Simulation summary

Sc2CrRh5B2 [P4/mbm] by DFT-PBE -> formation enthalpy -0.69 eV per atom
Fe3O3(BO3) [P63/m], transition: Néel by r2SCAN linear response -> Néel temperature in the mean-field approximation (linear response) 985 K
Gd2MoO4N [C2/m] by DFT-PBE -> magnetization M 0.00 μB per atom
Cs2NbSCl5 [I4mm] by DFT-PBE -> formation enthalpy -1.64 eV per atom
SiH2IF [P21/m] by r2SCAN+D4 -> magnetization M 0.00 μB per atom
Ba2RhH5 [Pmn21] by DFT-HSE06 -> computed electronic band gap 1.30 eV
zircon-type ScAsO4 [I41/amd] by r2SCAN+D4 -> magnetization M 0.00 μB per atom
Cu2GeSe3 [Cm] by DFT-r2SCAN -> crystal density 5.55 g/cm^3, cohesive energy of the solid 3.43 eV per atom, total DOS at the Fermi energy 0.441 per eV per atom; vs observed: Cu2GeSe3 (tetragonal): density = 5.57 g/cm³ (experimental, not X-ray)
KMnCl3 [P63/mmc] by r2SCAN+U+rVV10 -> V/N 25.3 Å^3/atom
SiC2F5 [P1] by r2SCAN+rVV10 -> formation enthalpy -2.39 eV per atom
CuZn2GaTe4 [I-4] by DFT-HSE06 -> computed direct band gap 1.54 eV
Na3TcO5 [R-3m] by DFT-r2SCAN -> magnetization M 0.00 μB per atom
NiCN2 [P63/mmc] by r2SCAN+rVV10 -> crystal density 4.24 g/cm^3, ΔE vs. competing phases 26 meV per atom, cohesive energy of the solid 5.55 eV per atom
rock-salt KF by DFT-PBE -> computed direct band gap 5.96 eV; vs observed: band gap = 10.8 eV
TlLuBi2O4I2 [P4/mmm] by r2SCAN+rVV10 -> crystal density 8.76 g/cm^3, cohesive energy of the solid 4.46 eV per atom
Eu2(CN2)Cl2 [C2/m] by DFT-PBE -> magnetization M 2.00 μB per atom
Ba4BiBr5 [P2/m] by DFT-HSE06 -> computed direct band gap 2.05 eV
Ba2AgBSe4 [C222] by r2SCAN+rVV10 -> formation enthalpy -1.15 eV per atom
CuMnS2 [I-42d] by DFT-PBE -> magnetization M 1.00 μB per atom
CsNiCl3 [P63/mmc] by DFT-PBE -> crystal density 3.52 g/cm^3, ΔE vs. competing phases -41 meV per atom, cohesive energy of the solid 3.21 eV per atom
Ba2SrCaO4 [P-3m1] by HSEsol -> magnetization M 0.00 μB per atom
KTaCl6 [P312] by DFT-r2SCAN -> magnetization M 0.00 μB per atom
CuHg2GaTe4 [I-42m] by DFT-HSE06 -> computed electronic band gap 0.59 eV
NaCl-type UN, non-spin-polarized by DFT-r2SCAN -> formation enthalpy -1.35 eV per atom; vs observed: UN (Fm-3m): formation enthalpy = -294.6 kJ/mol (298 K)